DFT results

compound	space group	system	method	result
γ-FeSi$_{2}$	-	biaxially strained by +1.5% in the (111) plane, cell otherwise fixed	LDA	density of states within about 0.2 eV of the Fermi energy 0.884 states/eV per atom; average Fermi velocity 4.000 10⁵ m/s
Hf$_{4}$Co$_{2}$Cu	R$\bar{3}$m, rhombohedral	uniaxial strain ∥ [0001]: +1.2%	optB88-vdW	density of states within about 0.2 eV of the Fermi energy 1.018 states/eV per atom
ordered Fe$_{3}$Si$_{0.5}$Ge$_{0.5}$	P4/mmm, tetragonal	AFM, alternating (100) planes	PBEsol+SOC	density of states within about 0.2 eV of the Fermi energy 1.171 states/eV per atom; maximum site-projected spin moment 2.735 Bohr magnetons; maximum absolute m$_{orb}$ over all atomic sites 0.053 Bohr magnetons; ΔE relative to the FM-initialized calculation 104.6 meV per Fe atom
NiCuIn$_{2}$	P$\bar{6}$m2, hexagonal	-	BEEF-vdW	density of states within about 0.2 eV of the Fermi energy 0.538 states/eV per atom